Task: estimate the DFT (r2SCAN) result for BaSr5In6 (Cmmm).
Answer: σ_abs/V for a small spherical nanoparticle in water at λ = 400–700 nm 28 μm²/μm³ and σ_abs/V for a small spherical nanoparticle in water at λ = 700–1350 nm 6.9 μm²/μm³

Task: estimate the DFT (r2SCAN) result for Ag3Te (Pm-3m).
Answer: σ_abs/V for a small spherical nanoparticle in water at λ = 400–700 nm 13 μm²/μm³ and σ_abs/V for a small spherical nanoparticle in water at λ = 700–1350 nm 11 μm²/μm³